Computed values

r²SCAN run on orthorhombic CsSnH (Ama2, no. 40), +2.25% shear strain between [010] and [100] (remark: without LO-TO splitting) finished: highest Γ-point phonon frequency = 1568 cm^-1
r²SCAN run on tetragonal Sr2GeTe2F2 (P-4m2, no. 115) (remark: without LO-TO splitting) finished: highest Γ-point phonon frequency = 270 cm^-1
PBEsol run on tetragonal YPtZnAl2 (I4mm, no. 107) (remark: without LO-TO splitting) finished: highest Γ-point phonon frequency = 335 cm^-1
HSE06 run on tetragonal WRu4Al3 (I4/mmm, no. 139), -2.25% uniaxial strain along [100] (remark: without LO-TO splitting) finished: highest Γ-point phonon frequency = 384 cm^-1
r²SCAN run on rhombohedral ordered Cd0.4Hg0.6Te (R3m, no. 160), -3% biaxial strain in the (0001) plane (remark: without LO-TO splitting) finished: highest Γ-point phonon frequency = 158 cm^-1
PET-MAD-S 1.6 (machine-learned potential) run on monoclinic Y3Sc2InN6 (C2/m, no. 12) (remark: without LO-TO splitting) finished: highest Γ-point phonon frequency = 587 cm^-1
PBEsol run on trigonal MnRu3Ga2 (P-3m1, no. 164), on the lattice of MnNi3Ga2 (remark: without LO-TO splitting) finished: highest Γ-point phonon frequency = 321 cm^-1
CAM-B3LYP run on monoclinic Na4H2O2BrCl (Pm, no. 6), -1% uniaxial strain along [010] (remark: without LO-TO splitting) finished: highest Γ-point phonon frequency = 3827 cm^-1